Simulation summary

Within HSE06 hybrid DFT, a nitrogen–strontium defect pair (NO–SrLa) in rhombohedral perovskite lanthanum aluminium oxide (remark: the host may rearrange around N_O–Sr_La(+1)) is found to have a transition level above valence band (+2/+1) of 1.41 eV, a transition level below conduction band (+2/+1) of 4.06 eV, a transition level above valence band (+1/-1) of 1.54 eV and a transition level below conduction band (+1/-1) of 3.92 eV.

Within r2SCAN meta-GGA, CaMg2(PO4)2 (#147) (at 600 K) is found to have a frequency below which heat is carried (50%) of 82 cm-1.

inverse perovskite Sr3GeO (#62) was studied in r2SCAN + SOC (remark: The undoped crystal's own electrons and holes change the coefficient by 10 μV/K or more up to 10¹⁸ per cm³ at 600 K and up to 10¹⁹ at 900 K, and the second set's often at heavier doping and lower temperature too. Those values hang on the gap, and on giving electrons and holes the same relaxation time. r2SCAN usually makes a gap too narrow. HSE06 gives these bands a gap of 0.70 eV), where its undoped Seebeck coefficient (900 K) equals -14 μV/K.

Ba2GeP2 (#14) was studied in r2SCAN + SOC (remark: The undoped crystal's own electrons and holes change the coefficient by 10 μV/K or more up to 10¹⁸ per cm³ at 600 K and up to 10¹⁹ at 900 K, and the second set's often at heavier doping and lower temperature too. Those values, of which some even have their sign reversed, hang on the gap, and on giving electrons and holes the same relaxation time. r2SCAN usually makes a gap too narrow. HSE06 gives these bands a gap of 0.94 eV), where its undoped conductivity over relaxation time (third, 300 K) equals 3.5e-06 ×10¹⁸ per Ω m s.

A substitutional oxygen impurity at the nitrogen site (ON) in Al7BN8 (#8) (site 2a at 0.42 0 0.67, in the growth that favours it most) was studied in r2SCAN with HSE06 band edges (remark: further charges may be stable), where its formation energy with Fermi level in mid gap equals -0.59 eV.

SrCa2Ti2O7 (#139) was studied in r2SCAN meta-GGA, where its hole polaron mass equals 4.0 m_e.

Within r2SCAN meta-GGA, Sc2N (#166) is found to have a states at Fermi level of 0.54 per eV per atom and an unenhanced Sommerfeld coefficient of 3.81 mJ/(mol K²).

Electrons in Ca4V2O9 (#165) was studied in HSE06 + SOC (remark: The electrons are so heavy that they may hop rather than move in bands, which the calculation assumes), where its highest power factor over relaxation time (300 K) equals 8.7 ×10¹⁰ W/(m K² s), its highest power factor over relaxation time (600 K) equals 7.9 ×10¹⁰ W/(m K² s) and its highest power factor over relaxation time (900 K) equals 7.5 ×10¹⁰ W/(m K² s).

TiIrZn (P-3m1) was studied in r2SCAN meta-GGA, where its quadrupole coupling size (Ir) equals 104 MHz and its highest NQR line (Ir) equals 51.9 MHz.

Within r2SCAN meta-GGA, NbPdAu (#62) is found to have a field gradient Vzz (Nb) of 1.03 ×10²¹ V/m².

the InAs–InP0.6875Sb0.3125 heterointerface, pseudomorphic on InAs(001) was studied in HSE06 + SOC, where its electron barrier from the first layer into the second equals 0.425 eV and its theoretical second layer's gap equals 0.602 eV.

Within r2SCAN with HSE06 band edges, a substitutional niobium impurity at the titanium site (NbTi) in dolomite-type barium titanium borate (remark: further charges may be stable; The perfect crystal gains by a distortion that a defect or a carrier set off in another calculation, so it is probably unstable at 0 K, and these numbers are for the undistorted form) is found to have a classical barrier to nonradiative capture (hole capture at charge 0) of 1.88 eV.

Within r2SCAN meta-GGA, K2HgPu3O12 (#2) is found to have an energy above hull of 63 meV/atom, a cohesive energy of 4.75 eV/atom, a density of 6.35 g/cm³ and a formation energy with spin-orbit coupling of -2.278 eV/atom.

Ba2PdCu3Ge4 (P-4m2) was studied in r2SCAN meta-GGA, where its universal anisotropy index equals 0.47.

In0.6875Al0.3125As0.6875Sb0.3125/In0.3125Ga0.6875As0.3125Sb0.6875 on InAs(001) was studied in HSE06 + SOC, where its electron barrier from the first layer into the second equals 0.047 eV and its theoretical second layer's gap equals 0.342 eV.

Within r2SCAN + SOC, HfMnAu4 (#12) is found to have an orbital moments (spins along b, Mn) of 0.004 μB and an orbital moments (spins along [3 0 −2], Mn) of 0.006 μB.

Pt2Zn13 (#2) was studied in r2SCAN meta-GGA, where its field gradient Vzz (Pt) equals 6.45 ×10²¹ V/m² and its field gradient's asymmetry (Pt) equals 0.85.

BaAgNbS4 (#11) was studied in r2SCAN + SOC, where its undoped conductivity over relaxation time (900 K) equals 5.1e-05 ×10¹⁸ per Ω m s.

Within r2SCAN meta-GGA, amorphous Al0.8Sn0.2O1.6 on GaN (remark: a learned potential made the glass) is found to have an insulator density of 3.894 g/cm³ and an insulator's optical permittivity of 3.016.

Within r2SCAN + SOC, holes in YGaO3 (#194) is found to have a highest power factor over relaxation time (300 K) of 8.8 ×10¹⁰ W/(m K² s).

Interstitial Mg in MgBe2S3 (Cc) was studied in r2SCAN with HSE06 band edges (remark: further charges may be stable), where its transition level above valence band (+2/+1) equals 3.13 eV, its transition level below conduction band (+2/+1) equals 0.98 eV, its transition level above valence band (+1/0) equals 3.14 eV and its transition level below conduction band (+1/0) equals 0.97 eV.

Mn3AlO6 (#2) was studied in r2SCAN+U, where its mean Bader basin volume (Mn) equals 7.9 Å³, its mean Bader basin volume (Al) equals 3.8 Å³ and its mean Bader basin volume (O) equals 13.7 Å³.

A substitutional chlorine impurity at the oxygen site (ClO) in Cd3ZnO4 (#31) (site 4b at 0.23 0.68 0.6, in the growth that favours it most) was studied in r2SCAN with HSE06 band edges (remark: further charges may be stable; Its formation energy is below zero at every Fermi level, so either the crystal takes up this defect in bulk, or a competing phase that would limit it isn't listed), where its formation energy with Fermi level at valence band top (charge +1) equals -1.72 eV and its formation energy with Fermi level at valence band top (charge 0) equals -0.43 eV.

Ti5AuZn4 (#47) was studied in r2SCAN meta-GGA, where its net magnetic moment equals 0.0 μB per atom.

Within r2SCAN with HSE06 band edges, vanadium on the calcium site in calcium metavanadate (#12) (in the growth that favours it most) is found to have a formation energy with Fermi level at valence band top (charge 0) of 0.88 eV.

Within r2SCAN meta-GGA, Ag2BeGeSe4 (I-4) is found to have a rms displacement at 298 K (Ag, c) of 0.177 Å, a rms displacement at 298 K (Ag, perpendicular to c) of 0.168 Å, a rms displacement at 298 K (Be, c) of 0.117 Å, a rms displacement at 298 K (Be, perpendicular to c) of 0.118 Å, a rms displacement at 298 K (Ge, c) of 0.099 Å and a rms displacement at 298 K (Ge, perpendicular to c) of 0.100 Å.

selenium monosulfide (#1) was studied in r2SCAN+rVV10, where its rms displacement along one axis at 298 K (Se) equals 0.141 Å and its rms displacement along one axis at 298 K (S) equals 0.145 Å.

Within r2SCAN meta-GGA, a neutral Ga vacancy in CuAu-ordered InGaP2 (P-4m2) (Ga-rich) (remark: ends as P on Ga's site beside a vacancy of P) is found to have a change of net moment of 1 μB.

Ce2GdPt3Pb3 (#38) was studied in r2SCAN meta-GGA, where its field gradient Vzz (Gd) equals 4.45 ×10²¹ V/m², its field gradient's asymmetry (Gd) equals 0.51, its quadrupole coupling size (Gd) equals 137 MHz and its highest NQR line (Gd) equals 71.2 MHz.

Mg2GaSbN4 (#31) was studied in r2SCAN meta-GGA, where its energy above hull equals 3 meV/atom.

BiP4O12 (C2/c) was studied in r2SCAN meta-GGA, where its hole mass (along b) equals 8.6 m_e and its hole mass (along c) equals 9.3 m_e.

Within HSE06 + SOC, AgScSeS (R3m) is found to have a undoped Seebeck coefficient (a, 900 K) of 20 μV/K and a undoped Seebeck coefficient (c, 900 K) of 69 μV/K.